Simulation summary

An O atom (bonded to 1 In, 1 Ga and 1 Zn at 1.86 to 2.10 Å) in low-density a-InGaZnO4 (ρ = 5.24 g/cm³) (pristine, quenched model 5) was studied in r2SCAN with semicore states (remark: such values missed their lab check; a learned potential made the glass), where its quadrupole coupling C_Q of ¹⁷O equals 5.75 MHz.